Computed values

r2SCAN meta-GGA run on chalcopyrite copper gallium disulfide, selenium on the sulfur site (Se(S)), 1 in 16 finished: lattice parameter a = 5.339 Å, unit cell dimension c = 10.54 Å, mean dopant–neighbour distance over the 4 closest atoms = 2.405 Å, atomic volume change ΔΩ/Ω_0 = 1.045 %
GGA-PBEsol run on IrRh6Co7 (space group P3m1), Ru substituting for Co (site 4 of 7), 4.76% Ru finished: density of states N(E) averaged over approximately E_F ± 0.4 eV = 1.292 states/eV per atom, spin polarization P close to the Fermi level = -0.50 %, total magnetic moment per cell = 36.34 μB, maximum spin magnetic moment on a single atom = 1.810 μB